Q: What does PBEsol at r2SCAN's lattice give for the complex formed by O on the F site and O on the F site in cubic CaF₂ (charge 0, D2h symmetry, local vibrational mode: the highest of 3, mainly a stretch of O-O)?
A: The harmonic wavenumber is 818 cm-1.

Q: What does r2SCAN+rVV10 give for the band of the Ga-F stretch of F bonded to Ga and W (mixed with the W-O stretch of OH bonded to Ga and W; one mode per cell) at the reacting site before the step O-WF5* + H2O → O-WF4(OH)* + HF (earlier: WF6 binds at O-H and loses F as HF) on amorphous InGaZnO₄ surface model (OH coverage = 6.9 nm⁻²) (1.2 nm² cell) (remark: such values missed their lab check in r2SCAN+rVV10; one small patch, and a learned potential made the glass)?
A: The harmonic wavenumber is 467 cm-1 and the harmonic wavenumber with D in place of H is 468 cm-1.

Q: What does rev-vdW-DF2 give for the band of the wag of NH2 bonded to Si (one mode per cell) at the reacting site after the step N-H* + SiMe3(NMe2) → N-SiMe3* + HNMe2 on β-Si₃N₄(10-10) (NH₂: 4.5 nm⁻², NH: 4.5 nm⁻²) (1.3 nm² cell) (remark: such values missed their lab check in r2SCAN+rVV10; the product may have lower forms; less sure, as it couples to atoms that were held)?
A: The harmonic wavenumber is 715 cm-1.

Task: estimate the r2SCAN+rVV10 result for the band of the bend of CH bonded to two C (the 6th highest in wavenumber of 7 such; one mode per cell) at the reacting site after the step Si-H* + CoCp2 → Si-C5H5* + CoH(C5H5) on H-terminated Si(100)-(2×1) (one H per dimer atom) (1.2 nm² cell) (remark: the product may have lower forms).
Answer: harmonic wavenumber 775 cm-1

Task: estimate the r2SCAN+rVV10 result for a loss peak (mostly the O-H stretch of OH bonded to Hf; the higher in wavenumber of 2 such) in the infrared difference spectrum (after less before, reacting groups only, field normal to the surface, 20 cm-1 line width) of the step Hf-O-H* + TiCl4 → Hf-O-TiCl3* + HCl (earlier: HfCl4 binds at O-H and loses Cl as HCl, then H2O replaces the grafted group's Cl with OH, releasing HCl (three times)) on low-cristobalite SiO₂(101) (single-silanol coverage: 4.9 nm⁻²) (1.6 nm² cell) (remark: such values missed their lab check in r2SCAN+rVV10; the product may have lower forms).
Answer: harmonic wavenumber 3928 cm-1

Q: What does rev-vdW-DF2 give for the band of the N-C stretch of CH2 bonded to C and N (mixed with the C-C stretch of CH3 bonded to C; the lower in wavenumber of 2 such; one mode per cell) at the reacting site after the step Ge-H* + Hf(NEtMe)4 → Ge-NEtMe* + HfH(NEtMe)3 on H-terminated Ge(100)-(2×1) (one H per dimer atom) (1.3 nm² cell) (remark: the product may have lower forms)?
A: The harmonic wavenumber is 860 cm-1.

Task: estimate the r2SCAN+rVV10 result for the band of the Si-O stretch of OH bonded to Si (mixed with the bend of OH bonded to Si; motion of the slab's own bonds; the lower in wavenumber of 2 such; 3 modes per cell) at the reacting site before the step O-H* + HfCl4 → O-HfCl3* + HCl on Si0.5Ge0.5(100), with OH on each dimer's Si and H on its Ge, on alternate sides of the row (1.2 nm² cell) (remark: one random arrangement of the alloy).
Answer: harmonic wavenumber (intensity-weighted mean) 807 cm-1 and harmonic wavenumber with D in place of H 750 cm-1

Task: estimate the HSE06 at r2SCAN's lattice result for the complex formed by Si on the Al site and Si on the Al site in zinc-blende AlAs (space group F-43m) (charge 0, Cs symmetry, local vibrational mode: the 2nd highest of 6 found about its light atoms, in a phonon gap) (remark: its lab check passed, but had no case like this; the defect has a further local mode, which wasn't calculated).
Answer: harmonic wavenumber (64-site cell, one k-point) 324 cm-1

Task: estimate the r2SCAN+rVV10 result for the band of the S-H stretch of weakly hydrogen-bonded SH2 bonded to Zn (the lower in wavenumber of 2 such; one mode per cell) at the reacting site before the step S-H* + HfCl4 → S-HfCl3* + HCl on one-third dissociated H₂S monolayer on zinc-blende ZnS(110) (one molecule per surface Zn, fragments SH and H) (1.2 nm² cell).
Answer: harmonic wavenumber 2342 cm-1 and harmonic wavenumber with D in place of H 1685 cm-1

Q: What does PBEsol give for the band of the rock of CH3 bonded to two Mo and Pt (2 modes per cell) at the reacting site after the step Pt(MeCp)Me3 → Pt(MeCp)Me2* + Me* on clean (110) surface of molybdenum (1.1 nm² cell) (remark: such values missed their lab check in r2SCAN+rVV10; other bonds also changed, which the equation doesn't show; the product may have lower forms)?
A: The harmonic wavenumber (intensity-weighted mean) is 718 cm-1.

Q: What does HSE06 at r2SCAN's lattice give for B on Ga's site next to interstitial H in zinc-blende GaAs (space group F-43m) (charge -1, C3v symmetry, local vibrational mode: the 3rd highest of 4, 2-fold degenerate)?
A: The harmonic wavenumber (64-site cell, one k-point) is 551 cm-1.

Q: What does PBEsol at r2SCAN's lattice give for the complex formed by S on the C site and an interstitial N atom in 4H-SiC (4H polytype, charge +1, C1 symmetry, local vibrational mode: the highest of 2 found about its light atoms, an asymmetric C-N-Si stretch)?
A: The harmonic wavenumber is 1298 cm-1.

Task: estimate the rev-vdW-DF2 result for the band of the symmetric C-H stretch of CH3 bonded to Si (one mode per cell) at the reacting site after the step SiH3CH3(g) → SiH2CH3* + H* (at the two atoms of one dimer (bare Si and bare Si)) on clean Si₀.₂₅Ge₀.₇₅(001)-2×1 slab (2.5 nm² cell) (remark: the product may have lower forms).
Answer: harmonic wavenumber 2932 cm-1

Q: What does PBEsol at r2SCAN's lattice give for the complex formed by N on the O site and Zr on the La site in A-type La₂O₃ (charge 0, at a 4-fold site of O, C3v symmetry, local vibrational mode: the highest of 2, mainly a stretch of Zr-N) (remark: its lab check passed, but had no case like this)?
A: The harmonic wavenumber is 721 cm-1.

Q: What does r²SCAN give for the complex formed by F on the O site and P on the Si site in HfSiO₄ (space group I4₁/amd) (charge -4, C1 symmetry, local vibrational mode: the highest of 3, mainly a stretch of O-P, in a phonon gap) (remark: its lab check passed, but had no case like this)?
A: The harmonic wavenumber is 780 cm-1 and the harmonic wavenumber (¹⁸O in place of ¹⁶O at an O 1.67 Å from the defect's P) is 765 cm-1.

Q: What does rev-vdW-DF2 give for the band of the antisymmetric C-H stretch of CH2 bonded to C and Ir (one mode per cell) at the reacting site after the step Pt(MeCp)Me3 → C9H15Pt* + H* (Pt(MeCp)Me3 dissociates at a C-H bond of the ring's methyl) on clean (111) surface of iridium (1.0 nm² cell) (remark: such values missed their lab check in r2SCAN+rVV10; the product may have lower forms)?
A: The harmonic wavenumber is 3049 cm-1.

Task: estimate the r2SCAN+rVV10 result for the band of the antisymmetric Al-N stretch of NH bonded to three Al (one mode per cell) at the reacting site after the step O-H* + HfCl4 → O-HfCl3* + HCl on OH/H-terminated AlN(10-10) (one OH on each surface Al, one H on each surface N) (0.9 nm² cell) (remark: the product may have lower forms).
Answer: harmonic wavenumber 687 cm-1

Task: estimate the r²SCAN result for the complex formed by B on the Ga site and In on the Ga site in wurtzite GaN (charge +1, C1 symmetry, local vibrational mode: the 4th highest of 9, mostly of atoms other than the defect's B, in a phonon gap) (remark: its lab check passed, but had no case like this).
Answer: harmonic wavenumber 514 cm-1

Task: estimate the r²SCAN result for Si on In's site next to a vacancy of P in zinc-blende InP (space group F-43m) (charge 0, Cs symmetry, local vibrational mode: the 5th highest of 6, in a phonon gap) (remark: its lab check passed, but had no case like this).
Answer: harmonic wavenumber 193 cm-1 and harmonic wavenumber (³⁰Si in place of ²⁸Si at the defect's Si) 191 cm-1

Q: What does r2SCAN+rVV10 give for the band of the scissor of CH2 bonded to C and three Ru (one mode per cell) at the reacting site after the step ZnEt2 → ZnEt* + Et* on clean (0001) surface of ruthenium (1.0 nm² cell) (remark: such values missed their lab check in r2SCAN+rVV10; the product may have lower forms)?
A: The harmonic wavenumber is 1190 cm-1 and the harmonic wavenumber with D in place of H is 834 cm-1.

Q: What does PBEsol give for the band of the rock of CH3 bonded to Si (the highest in wavenumber of 3 such; 3 modes per cell) at the reacting site before the step SiMe3* → SiMe2* + Me* (earlier: SiMe3(NMe2) dissociates at its bond to NMe2) on clean (111) surface of aluminum (1.1 nm² cell) (remark: such values missed their lab check in r2SCAN+rVV10)?
A: The harmonic wavenumber (intensity-weighted mean) is 800 cm-1.

Q: What does rev-vdW-DF2 give for the band of the antisymmetric Ru-O stretch of O bonded to three Cu and Ru (mixed with the symmetric Cu-O stretch of O bonded to three Cu; antisymmetric Cu-O stretch of O bonded to three Cu and Ru; one mode per cell) at the reacting site after the step RuO4 → RuO3* + O* on bare Cu(111) (0.9 nm² cell) (remark: such values missed their lab check in r2SCAN+rVV10; the product may have lower forms)?
A: The harmonic wavenumber is 516 cm-1.

Q: What does PBEsol at r2SCAN's lattice give for Na on Zn's site next to interstitial Li in wurtzite ZnO (space group P63mc) (charge 0, Cs symmetry, local vibrational mode: the 2nd highest of 2) (remark: its lab check passed, but had no case like this; the structure may be metastable in r2SCAN; may lie within the host's longitudinal optical band)?
A: The harmonic wavenumber is 581 cm-1.

Task: estimate the rev-vdW-DF2 result for the band of the Si-O stretch of O bonded to two Al and Si (mixed with the bend of OH bonded to two Al; skeletal bend at Si bonded to three C and O; one mode per cell) at the reacting site before the step O-SiMe3* + AlMe3 → O-AlMe2* + SiMe4 (earlier: SiMe3(NMe2) binds at O-H and loses NMe2 as HNMe2) on hydroxylated α-Al2O3(0001), with 15.3 bridging OH per nm² (1.4 nm² cell) (remark: such values missed their lab check in r2SCAN+rVV10).
Answer: harmonic wavenumber 906 cm-1

Task: estimate the RPBE at r2SCAN's lattice result for the complex formed by Si on the In site and Zn on the In site in bixbyite In₂O₃ (space group Ia-3) (charge 0, C1 symmetry, local vibrational mode: the 2nd highest of 4 found about its light atoms, mainly a stretch of O-Si) (remark: its lab check passed, but had no case like this; the structure may be metastable in r2SCAN).
Answer: harmonic wavenumber 742 cm-1

Q: What does RPBE give for O on Se's site next to interstitial H in 2H-WSe2 (space group P63/mmc) (2H polytype, at the measured lattice, charge 0, C3v symmetry, local vibrational mode: the 2nd highest of 4, a bend or wag of H across its bond to O, 2-fold degenerate)?
A: The harmonic wavenumber (72-site cell, one k-point) is 728 cm-1.

Task: estimate the r2SCAN+rVV10 result for the band of the O-H stretch of OH bonded to Si (one mode per cell) on amorphous Si₂N₂O with surface NH₂ (1.7 nm⁻²), OH (3.4 nm⁻²) and NH (3.4 nm⁻²) (1.2 nm² cell) (remark: such values missed their lab check in r2SCAN+rVV10; one small patch, and a learned potential made the glass).
Answer: harmonic wavenumber 3806 cm-1, anharmonic wavenumber (Morse estimate) 3620 cm-1 and harmonic wavenumber with D in place of H 2771 cm-1

Q: What does HSE06 at r2SCAN's lattice give for the complex formed by Al on the Y site and the O vacancy in C-type Y₂O₃ (charge 0, C1 symmetry, local vibrational mode: the only one found about its light atoms, mostly of atoms other than the defect's Al) (remark: its lab check passed, but had no case like this; may lie within the host's longitudinal optical band)?
A: The harmonic wavenumber is 622 cm-1.

Q: What does rev-vdW-DF2 give for the band of the wag of NH2 bonded to two Hf (2 modes per cell) at the reacting site after the step N-H* + HfCl4 → N-HfCl3* + HCl on aminated monoclinic-phase HfO₂(001) surface with 3.8 nm⁻² bridging NH₂ plus 3.8 nm⁻² bridging OH (1.1 nm² cell) (remark: such values missed their lab check in r2SCAN+rVV10; the product may have lower forms)?
A: The harmonic wavenumber (intensity-weighted mean) is 783 cm-1.

Task: estimate the RPBE at r2SCAN's lattice result for the complex formed by Al on the Zn site and an interstitial H atom in ZnTe (space group F-43m) (charge 0, C3v symmetry, local vibrational mode: the 3rd highest of 3, 2-fold degenerate).
Answer: harmonic wavenumber (64-site cell, one k-point) 313 cm-1

Task: estimate the HSE06 at r2SCAN's lattice result for Ga on Hf's site next to Si on Hf's site in HfZrO4 (space group Pc) (polar orthorhombic phase, Hf and Zr in alternate (001) planes, charge -1, C1 symmetry, local vibrational mode: the 3rd highest of 3) (remark: its lab check passed, but had no case like this).
Answer: harmonic wavenumber 850 cm-1

Q: What does r²SCAN give for the complex formed by N on the O site and P on the Si site in zircon-type ZrSiO₄ (charge -2, Cs symmetry, local vibrational mode: the 3rd highest of 3, in a phonon gap) (remark: its lab check passed, but had no case like this)?
A: The harmonic wavenumber is 757 cm-1, the harmonic wavenumber (¹⁵N in place of ¹⁴N at the defect's N) is 750 cm-1 and the harmonic wavenumber (¹⁸O in place of ¹⁶O at an O 2.56 Å from the defect's N) is 740 cm-1.